gaseous W(CO)4(SMe2), name: tetracarbonyl(dimethyl sulfide)tungsten / ωB97X-D3(BJ) / Hirshfeld atomic charge of W: 0.08 e / Hirshfeld q_min(CO ligand): -0.15 e / maximum Hirshfeld partial charge among the CO ligands: -0.05 e / Hirshfeld charge on the dimethyl sulfide ligand: 0.29 e